Formula, Symmetry, Case, Functional, Remark, Magnetization M [μB per atom]
FeIr₂Zn, P4/mmm, "(001) biaxial strain, ε = +3%", r2SCAN+SOC, -, 0.00
Co2PdPt2, C2/m, -, optPBE-vdW, -, 0.95
LiFeO2, I41/amd, spins up-down-up-down, r2SCAN meta-GGA, -, 0.00
OsAs6O12, R-3, -, optPBE-vdW, -, 0.11
TlNiGaF₆, P312, -, DFT-LDA, -, 0.22
HfMnAuRh, F4̄3m, -, DFT (PBEsol), -, 1.08
Rb₂NiCl₅, I4mm, -, mBJ, -, 0.12
MgNi8, I4/mmm, spins alternating (001) planes, N12, -, 0.00
Fe₅PtPdNi, Amm2, "(001) biaxial strain, ε = +0.5%", r2SCAN meta-GGA, -, 2.00
Fe₃Al₂Si, P3̄m1, "(0001) biaxial strain, ε = +1%", r2SCAN meta-GGA, -, 0.18
ScMnSnN, P6̄m2, -, DFT (PBEsol), -, 0.76
TiVCr₂N₄, Pmmm, -, DFT (PBEsol), doubtful, 0.51